DFT results

[HSE06] wurtzite ZnO in P63mc, Ag on Zn's site next to N on O's site, charge 0, spin 1, about C1 symmetry (remark: the ground state is unsure): total silver spin population = 0.44 electrons, total nitrogen spin population = 1.04 electrons, total oxygen spin population = 0.41 electrons, total zinc spin population = 0.12 electrons
[DD-PBE0 on HSE06 geometries] monoclinic HfO2 in P21/c, Ag on Hf's site, charge +2, spin 1/2, about C1 symmetry: total silver spin population = 0.00 electrons, total hafnium spin population = -0.03 electrons, total oxygen spin population = 1.03 electrons
[HSE06] cubic C in #227, Ag at a substitutional site, -1 charge state, spin-1, near-C_3v symmetry: total silver spin population = 0.41 electrons, total carbon spin population = 1.59 electrons
[HSE06] 3C-CSi in #216, Ag replacing Si, 3C stacking, S = 1 center with charge +1, roughly C_3v-symmetric: total silver spin population = 0.28 electrons, total carbon spin population = 1.61 electrons, total silicon spin population = 0.11 electrons
[PBEsol on HSE06 geometries] MgO in Fm-3m, Ag on Mg's site, charge +1, spin 1, about Oh symmetry: total silver spin population = 0.72 electrons, total magnesium spin population = 0.03 electrons, total oxygen spin population = 1.25 electrons